Calculations on tetragonal WRe intermetallic (P42/mmc) with r2SCAN yield a density of 19.89 g/cm³, an energy above competing phases of 76 meV/atom, a cohesive energy of 7.69 eV/atom and a states at Fermi level of 0.84 per eV per atom.
With phonons alone in r²SCAN, at 300 K, we obtain for stumpflite (PtSb) a mean free path of electrons at 300 K in r2SCAN of 6.7 nm.
Calculations on rhombohedral technetium carbide (Tc4C) (R-3m) (spin-orbit: if heavy) with r2SCAN yield a logarithmic mean energy of the phonons that couple in r2SCAN, with any correction for spin-orbit coupling of 22.4 meV, a London penetration depth without defects in r2SCAN, with any correction for spin-orbit coupling of 44 nm, a coherence length without defects in r2SCAN, with any correction for spin-orbit coupling of 65 nm, a spread of the superconducting gap over the Fermi surface in r2SCAN, with any correction for spin-orbit coupling of 39 % and a product of λ and the phonons' mean square energy in r2SCAN, with any correction for spin-orbit coupling of 568 meV².
With r2SCAN, we obtain for cubic scandium tungsten nitride (Sc2WN4) (Fd-3m) a formation energy of -1.41 eV/atom.
With r2SCAN, we obtain for monoclinic beryllium gallium oxide (BeGa2O4) (P21/m) a bulk modulus of 161 GPa.
Calculations on trigonal strontium vanadium molybdenum oxide (Sr6V5MoO18) (P-3m1) with r2SCAN yield a volume of 11.6 Å³/atom.
Calculations on tetragonal ScTi2Ru3 intermetallic (P4/mmm) (spin-orbit: if heavy) with r2SCAN yield a phonon-limited resistivity at 300 K along the best direction in r2SCAN, with any correction for spin-orbit coupling of 4.65 μΩ cm, a ratio of the highest to the lowest resistivity by direction in r2SCAN, with any correction for spin-orbit coupling of 1.14, a phonon-limited resistivity at 77 K by Ziman's formula in r2SCAN, with any correction for spin-orbit coupling of 0.60 μΩ cm, a rise of the phonon-limited resistivity with temperature at 300 K in r2SCAN, with any correction for spin-orbit coupling of 0.380 % per K, a Drude lifetime of the electrons at 300 K in r2SCAN, with any correction for spin-orbit coupling of 35.6 fs and a plasma energy in r2SCAN, with any correction for spin-orbit coupling of 5.32 eV.
With Boltzmann equation in PET-MAD, on a structure that the potential relaxed and DFT didn't, we obtain for cubic osmium beryllium silicide (OsBe4Si) (F-43m) (temperature: 300) a share of the lattice thermal conductivity that is tunnelling between modes at 300 K by the Boltzmann equation in a learned potential of 2.25 %, a share of the heat-carrying phonons' scattering that is by four-phonon collisions at 300 K by the Boltzmann equation in a learned potential of 4.1 %, a free path beyond which half of the heat is carried at 300 K by the Boltzmann equation in a learned potential of 32.5 nm, a lattice thermal conductivity along a at 300 K by the Boltzmann equation in a learned potential of 17.27 W/(m K), a lattice thermal conductivity along b at 300 K by the Boltzmann equation in a learned potential of 17.27 W/(m K) and a lattice thermal conductivity along c at 300 K by the Boltzmann equation in a learned potential of 17.27 W/(m K).
With r²SCAN+rVV10, we obtain for monoclinic VSbO5 (C2/c) a volume of 14.1 Å³/atom.
Calculations on Hg3Cd2ZnP12 (C2221) with r²SCAN+rVV10 yield a calculated band gap of 0.69 eV.
Calculations on cubic Mg6BiSbN2 (Fm-3m) with r²SCAN+rVV10 yield a formation energy of -0.73 eV/atom.
With r2SCAN, we obtain for the (3 1 1) facet of orthorhombic hafnium silicide (HfSi2) (Fddd) a work function of 4.06 eV. In experiments on HfSi2 (Cmcm), the work function is 4.51 eV (298 K).
Calculations on monoclinic aluminum telluride (Al3Te5) (P21) with r2SCAN yield a calculated band gap of 0.94 eV.
With r2SCAN, we obtain for the (10-12) facet of hexagonal yttrium indium nitride (Y3InN2) (P63/mmc) a work function of 2.98 eV.
Calculations on a (2 2 1)-oriented alpha-Zr5Si4 surface with r2SCAN yield a surface energy of 1.93 J/m2.
With r²SCAN+rVV10, we obtain for orthorhombic ruthenium iodide (RuI3) (Pmmn) a calculated Kane energy of the transition across the least direct gap of 0.01 eV.
With G0W0 from r²SCAN, we obtain for tetragonal AgAuHg intermetallic (I4mm) a lifetime of electrons at 2 eV by G0W0 of 14.0 fs, an inelastic mean free path of electrons at 2 eV by G0W0 of 19.2 nm, an inelastic mean free path of electrons at 5 eV by G0W0 of 4.5 nm, a lifetime of holes at 2 eV by G0W0 of 14.1 fs and an inelastic mean free path of holes at 2 eV by G0W0 of 15.8 nm.
Calculations on TiAu4 (I4/m) with r2SCAN yield a formation energy of -0.31 eV/atom.
With r²SCAN+rVV10, we obtain for Na2HgCl4 (Pbam) (no spin) a formation energy of -1.57 eV/atom.
With r²SCAN+rVV10, we obtain for orthorhombic manganese aluminum silicide (MnAlSi) (Fdd2) a formation energy of -0.28 eV/atom.
Calculations on tetragonal CdZnSiTe4 (I-4) with r2SCAN yield a volume of 32.7 Å³/atom.
Calculations on tetragonal zinc manganese selenide (ZnMnSe2) (I-42d) (temperature: 300) with HSE06 yield a share of the heat-carrying phonons' scattering that is by four-phonon collisions at 300 K by the Boltzmann equation in HSE06 of 16.3 % and a free path beyond which half of the heat is carried at 300 K by the Boltzmann equation in HSE06 of 162.7 nm.
With r²SCAN+U, we obtain for Cu3Ga2VO6 (P63/mcm) a net magnetic moment of 0.00 μB/atom.
With r2SCAN, we obtain for monoclinic lutetium ruthenium silicide (LuRuSi3) (P2/m) a formation energy of -0.60 eV/atom.